formula & case & theory & remark & result \\
\hline
Ni(CH$_{2}$CHCH$_{2}$)* scission to Ni(CH$_{2}$CCH$_{2}$)* + H* over Ni-terminated δ-phase Ni$_{2}$Si (100) (lattice axes b < a < c) carrying 8.6 preadsorbed SiCl per nm² & 1.05 nm² of surface per periodic cell & harmonic transition-state theory on RPBE//rev-vdW-DF2 & the layer rearranges into a lower form than its reference; the layer has a lower arrangement that the search missed; counts from the reactant's rearranged layer; the top may be too high, as its layer is in a higher form than the reactant's; a lower path may have been missed; no saddle, and the path may rise further & 200 °C forward rate constant, log10(k/s⁻¹) -31.6; 300 °C forward rate constant, log10(k/s⁻¹) -24.1; 400 °C forward rate constant, log10(k/s⁻¹) -18.7 \\
the reaction Ir(cyclo[CCHCHCHCH])* → Ir* + cyclo[CCHCHCHCH]* on Ir(100) & - & harmonic transition-state theory on rev-vdW-DF2 & this method missed its lab check on barriers; an adsorbate's ring lies on the surface, and has nearly left its metal & 200 °C forward rate constant, log10(k/s⁻¹) 7.5; 300 °C forward rate constant, log10(k/s⁻¹) 8.5; 400 °C forward rate constant, log10(k/s⁻¹) 9.2 \\
CH$_{3}$OH* dissociation into CH$_{3}$* and OH* on I-precovered Mo(110) (6.2 I/nm²) & 1.12 nm² of surface per periodic cell & harmonic transition-state theory on RPBE//rev-vdW-DF2 & only an estimate, as no saddle converged; the reactant is unbound in this method, so this means little & 200 °C forward rate constant, log10(k/s⁻¹) 3.6; 300 °C forward rate constant, log10(k/s⁻¹) 5.5; 400 °C forward rate constant, log10(k/s⁻¹) 6.8 \\
elementary step Al(C$_{2}$H$_{5}$)$_{2}$F* + * → Al(C$_{2}$H$_{5}$)F* + C$_{2}$H$_{5}$* on Al-terminated NiAl(100) & - & harmonic transition-state theory on RPBE//rev-vdW-DF2 & no saddle, as the path falls straight to the products & 200 °C forward rate constant, log10(k/s⁻¹) 13.0; 300 °C forward rate constant, log10(k/s⁻¹) 13.0; 400 °C forward rate constant, log10(k/s⁻¹) 13.0; base-10 logarithm of the per-site reverse rate constant in s⁻¹ at 300 °C and unit coverages 5.6; log10 γ at 300 °C, γ = reaction probability per gas-surface collision 0.0 \\
Co/Si-terminated CoSi$_{2}$(110): SiIOC(CH$_{3}$)(CHC(CH$_{3}$)(O))* -> acac* + SiI* & acac: acetylacetonate & harmonic transition-state theory on RPBE//rev-vdW-DF2 & the saddle has no imaginary mode on a rigid slab; the surface itself rearranges; the barrier may be too low, as DFT didn't follow the whole path & 200 °C forward rate constant, log10(k/s⁻¹) 9.1; 300 °C forward rate constant, log10(k/s⁻¹) 9.7; 400 °C forward rate constant, log10(k/s⁻¹) 10.1; base-10 logarithm of the per-site reverse rate constant in s⁻¹ at 300 °C and unit coverages 4.6 \\
surface step Co(CO)$_{3}$(NO)(ads) → Co(CO)$_{3}$(ads) + NO(ads) on Al/Co-terminated CoAl(110) with a preadsorbed CO coverage of 4.4 nm⁻² & 0.91 nm² of surface per periodic cell & harmonic transition-state theory on RPBE//rev-vdW-DF2 & the saddle has no imaginary mode on a rigid slab; may be too fast, as any rise to the separated fragments isn't counted & 200 °C forward rate constant, log10(k/s⁻¹) 8.5; 300 °C forward rate constant, log10(k/s⁻¹) 9.3; 400 °C forward rate constant, log10(k/s⁻¹) 9.8; log10(reaction probability per collision from the gas) at 300 °C, site blocking by the layer ignored -6.1 \\
elementary step cyclo[C(CH$_{3}$)(O)CHCHCHCH]* + O* -> cyclo[C(CH$_{3}$)(O)CHCCHCH]* + OH* on the Rh(100) surface & - & harmonic transition-state theory on optB88-vdW//rev-vdW-DF2 & the same calculation in rev-vdW-DF2 missed its lab check on barriers & log10(k$_{f}$/s⁻¹) at 200 °C, per site at unit coverages -2.0; log10(k$_{f}$/s⁻¹) at 300 °C, per site at unit coverages 0.5; log10(k$_{f}$/s⁻¹) at 400 °C, per site at unit coverages 2.4; base-10 logarithm of the per-site reverse rate constant in s⁻¹ at 300 °C and unit coverages 4.6 \\
dissociation of adsorbed HfI$_{4}$ into adsorbed HfI$_{3}$ and I on the Hf/N-terminated HfN(100) surface & - & harmonic transition-state theory on rev-vdW-DF2 & this method missed its lab check on barriers & 200 °C forward rate constant, log10(k/s⁻¹) 5.1; 300 °C forward rate constant, log10(k/s⁻¹) 6.5; 400 °C forward rate constant, log10(k/s⁻¹) 7.4; base-10 logarithm of the per-site reverse rate constant in s⁻¹ at 300 °C and unit coverages 10.3; log10 γ at 300 °C, γ = reaction probability per gas-surface collision 0.0 \\
reaction SiH3N(CH3)2* → SiH2N(CH3)2* + H* on Si-terminated PtSi(011) (axes b < a < c) precovered with 3.8 N(CH3)2 per nm² & 1.58 nm² of surface per periodic cell & harmonic transition-state theory on rev-vdW-DF2 & this method missed its lab check on clean surfaces' barriers; may be too fast, as any rise to the separated fragments isn't counted & 200 °C forward rate constant, log10(k/s⁻¹) 10.2; 300 °C forward rate constant, log10(k/s⁻¹) 10.6; 400 °C forward rate constant, log10(k/s⁻¹) 10.9 \\
elementary step AlH(CH$_{3}$)$_{2}$Cl* → Al(CH$_{3}$)$_{2}$Cl* + H* on the Al/Cu-terminated η2-CuAl(001) surface, with cell axes ordered b < c < a & - & harmonic transition-state theory on RPBE//rev-vdW-DF2 & - & 200 °C forward rate constant, log10(k/s⁻¹) 5.4; 300 °C forward rate constant, log10(k/s⁻¹) 6.5; 400 °C forward rate constant, log10(k/s⁻¹) 7.3; base-10 logarithm of the per-site reverse rate constant in s⁻¹ at 300 °C and unit coverages 8.6 \\
HCHO(ads) → HCO(ads) + H(ads) on Ru(0001) with 2.9 nm⁻² of preadsorbed trimethylenemethane & 1.02 nm² cell, tmm: trimethylenemethane & harmonic transition-state theory on rev-vdW-DF2 & this method missed its lab check on clean surfaces' barriers & 200 °C forward rate constant, log10(k/s⁻¹) 11.9; 300 °C forward rate constant, log10(k/s⁻¹) 12.2; 400 °C forward rate constant, log10(k/s⁻¹) 12.3 \\
step in which adsorbed Al(CH3)3 and adsorbed RuF5 react to give adsorbed Al(CH3)3F and adsorbed RuF4 on Al/Ru-terminated RuAl(110) & - & harmonic transition-state theory on rev-vdW-DF2 & this method missed its lab check on barriers; only an estimate, as no saddle converged & log10(k$_{f}$/s⁻¹) at 200 °C, per site at unit coverages 3.0; log10(k$_{f}$/s⁻¹) at 300 °C, per site at unit coverages 4.5; log10(k$_{f}$/s⁻¹) at 400 °C, per site at unit coverages 5.6 \\
SiBr$_{2}$CH$_{3}$(ads) → CH$_{3}$(ads) + SiBr$_{2}$(ads) on HfSi(210) (Si termination, cell axes b < c < a) & - & harmonic transition-state theory on RPBE//rev-vdW-DF2 & - & 200 °C forward rate constant, log10(k/s⁻¹) -1.2; 300 °C forward rate constant, log10(k/s⁻¹) 1.3; 400 °C forward rate constant, log10(k/s⁻¹) 3.0; base-10 logarithm of the per-site reverse rate constant in s⁻¹ at 300 °C and unit coverages 10.5 \\
the reaction NiCl2* → NiCl* + Cl* on Ni/Si-terminated NiSi(111) precovered with 2.6 Si per nm² & 1.16 nm² cell & harmonic transition-state theory on r2SCAN+rVV10//rev-vdW-DF2 & the same calculation in rev-vdW-DF2 missed its lab check on clean surfaces' barriers; it may split as it lands & 200 °C forward rate constant, log10(k/s⁻¹) 10.0; 300 °C forward rate constant, log10(k/s⁻¹) 10.5; 400 °C forward rate constant, log10(k/s⁻¹) 10.8 \\
the reaction MoBr4* → MoBr3* + Br* on Si-terminated tetragonal MoSi2(112) precovered with 8.1 Cl per nm² & 1.24 nm² cell & harmonic transition-state theory on r2SCAN+rVV10//rev-vdW-DF2 & the same calculation in rev-vdW-DF2 missed its lab check on clean surfaces' barriers; the surface itself rearranges; the layer has a lower arrangement that the search missed; the saddle has no imaginary mode on a rigid slab; the layer rearranges into a higher form than its reference, and a lower one may exist; may include a further rebuilding of the surface; may be too fast, as any rise to the separated fragments isn't counted & 200 °C forward rate constant, log10(k/s⁻¹) -6.3; 300 °C forward rate constant, log10(k/s⁻¹) -3.5; 400 °C forward rate constant, log10(k/s⁻¹) -1.4 \\
surface reaction CH$_{3}$CH(CH$_{3}$)OH_ads → CH$_{3}$CH(CH$_{3}$)O_ads + H_ads on single-crystal Pt(111) & - & harmonic transition-state theory on rev-vdW-DF2 & this method missed its lab check on barriers & 200 °C forward rate constant, log10(k/s⁻¹) 5.4; 300 °C forward rate constant, log10(k/s⁻¹) 6.5; 400 °C forward rate constant, log10(k/s⁻¹) 7.4; base-10 logarithm of the per-site reverse rate constant in s⁻¹ at 300 °C and unit coverages 9.3; log10 γ at 300 °C, γ = reaction probability per gas-surface collision -3.8 \\
reaction Al(N(CH3)2)3* → Al(N(CH3)2)2* + N(CH3)2* on Al-terminated θ-CuAl2(001) precovered with 6.6 I per nm² & 1.83 nm² of surface per periodic cell & harmonic transition-state theory on RPBE//rev-vdW-DF2 & the surface itself rearranges; only an estimate, as no saddle converged; may be too fast, as any rise to the separated fragments isn't counted; further bonds break past the saddle; the reactant is unbound in this method, so this means little & 200 °C forward rate constant, log10(k/s⁻¹) -31.4; 300 °C forward rate constant, log10(k/s⁻¹) -23.5; 400 °C forward rate constant, log10(k/s⁻¹) -18.0 \\
reaction TiCpCl3* + Si* → TiCpCl2* + SiCl* on Si/Ti-terminated C54-TiSi2(131) (axes a < b < c) & - & harmonic transition-state theory on optB88-vdW//rev-vdW-DF2 & the same calculation in rev-vdW-DF2 missed its lab check on barriers; the barrier may be too low, as DFT didn't follow the whole path & log10(k$_{f}$/s⁻¹) at 200 °C, per site at unit coverages 5.2; log10(k$_{f}$/s⁻¹) at 300 °C, per site at unit coverages 6.4; log10(k$_{f}$/s⁻¹) at 400 °C, per site at unit coverages 7.3; base-10 logarithm of the per-site reverse rate constant in s⁻¹ at 300 °C and unit coverages 2.4 \\
reaction Al(EtCp)I2* → Al(EtCp)I* + I* on Al-terminated Ni2Al3(10-11) & - & harmonic transition-state theory on r2SCAN+rVV10//rev-vdW-DF2 & the same calculation in rev-vdW-DF2 missed its lab check on barriers; an adsorbate's ring lies on the surface, and has nearly left its metal & 200 °C forward rate constant, log10(k/s⁻¹) 11.7; 300 °C forward rate constant, log10(k/s⁻¹) 11.8; 400 °C forward rate constant, log10(k/s⁻¹) 11.9 \\
reaction CoCp2* → Co(Cp)* + (Cp)* on Co/Si-terminated CoSi(100) precovered with 6.4 Cl per nm² & 1.56 nm² of surface per periodic cell & harmonic transition-state theory on RPBE//rev-vdW-DF2 & includes a transfer of charge that depends on the cell, and is probably overstated; DFT didn't follow the whole path; may be too fast, as any rise to the separated fragments isn't counted & 200 °C forward rate constant, log10(k/s⁻¹) -19.3; 300 °C forward rate constant, log10(k/s⁻¹) -13.7; 400 °C forward rate constant, log10(k/s⁻¹) -9.8 \\
reaction TiF4* + H* → TiF3* + HF* on Al-terminated γ-TiAl(110) precovered with 8.8 H per nm² & 1.37 nm² of surface per periodic cell & harmonic transition-state theory on r2SCAN+rVV10//rev-vdW-DF2 & the same calculation in rev-vdW-DF2 missed its lab check on clean surfaces' barriers; the energy of spin polarization is rev-vdW-DF2's; a lower path, on which other bonds change too, may exist; only an estimate, as no saddle converged; the slab's lower magnetic state isn't used; may be too fast, as any rise to the separated fragments isn't counted & log10(k$_{f}$/s⁻¹) at 200 °C, per site at unit coverages -12.4; log10(k$_{f}$/s⁻¹) at 300 °C, per site at unit coverages -7.8; log10(k$_{f}$/s⁻¹) at 400 °C, per site at unit coverages -4.6 \\
the reaction Ti(CH3)2(Cp)* → Ti(CH3)2* + (Cp)* on Si-terminated TiSi(210) (axes b < c < a) & - & harmonic transition-state theory on optB88-vdW//rev-vdW-DF2 & the same calculation in rev-vdW-DF2 missed its lab check on barriers; DFT didn't follow the whole path & 200 °C forward rate constant, log10(k/s⁻¹) 2.0; 300 °C forward rate constant, log10(k/s⁻¹) 4.1; 400 °C forward rate constant, log10(k/s⁻¹) 5.7; base-10 logarithm of the per-site reverse rate constant in s⁻¹ at 300 °C and unit coverages 6.8 \\
Al(N(CH$_{3}$)$_{2}$)F$_{2}$_ads → AlF$_{2}$_ads + N(CH$_{3}$)$_{2}$_ads on Al-terminated D023-ZrAl$_{3}$(110) & - & harmonic transition-state theory on optB88-vdW//rev-vdW-DF2 & the same calculation in rev-vdW-DF2 missed its lab check on barriers & 200 °C forward rate constant, log10(k/s⁻¹) 4.5; 300 °C forward rate constant, log10(k/s⁻¹) 6.0; 400 °C forward rate constant, log10(k/s⁻¹) 7.2; base-10 logarithm of the per-site reverse rate constant in s⁻¹ at 300 °C and unit coverages 6.7; log10 γ at 300 °C, γ = reaction probability per gas-surface collision 0.0 \\
SiH$_{2}$Br$_{2}$* → SiH$_{2}$Br* + Br* on the Si-terminated Mo$_{5}$Si$_{3}$(110) surface & - & harmonic transition-state theory on RPBE//rev-vdW-DF2 & it probably has a faster way to split & 200 °C forward rate constant, log10(k/s⁻¹) 4.9; 300 °C forward rate constant, log10(k/s⁻¹) 6.3; 400 °C forward rate constant, log10(k/s⁻¹) 7.2; base-10 logarithm of the per-site reverse rate constant in s⁻¹ at 300 °C and unit coverages -1.9; log10 γ at 300 °C, γ = reaction probability per gas-surface collision -6.5 \\
surface reaction SiH$_{2}$Cl$_{2}$_ad → SiHCl$_{2}$_ad + H_ad on Si-terminated WSi$_{2}$(112) (tetragonal phase) in the presence of 14.5 coadsorbed O per nm² & 1.24 nm² of surface per periodic cell & harmonic transition-state theory on r2SCAN+rVV10//rev-vdW-DF2 & the same calculation in rev-vdW-DF2 missed its lab check on clean surfaces' barriers; the surface itself rearranges; it may split as it lands; the layer has a lower arrangement that the search missed; the barrier may be too high, as the path starts above the reactants' lowest state; the layer rearranges into a higher form than its reference, and a lower one may exist; may include a further rebuilding of the surface & 200 °C forward rate constant, log10(k/s⁻¹) -16.8; 300 °C forward rate constant, log10(k/s⁻¹) -11.7; 400 °C forward rate constant, log10(k/s⁻¹) -8.1 \\
reaction cyclo[C(CH$_{3}$)N(CH$_{3}$)SiN(CH$_{3}$)]* → SiN(C(CH$_{3}$)(NCH$_{3}$))(CH$_{3}$)* on Ni(111) & - & harmonic transition-state theory on optB88-vdW//rev-vdW-DF2 & the same calculation in rev-vdW-DF2 missed its lab check on barriers & 200 °C forward rate constant, log10(k/s⁻¹) 8.6; 300 °C forward rate constant, log10(k/s⁻¹) 9.3; 400 °C forward rate constant, log10(k/s⁻¹) 9.9; log10(k$_{rev}$/s⁻¹) at 300 °C 6.1 \\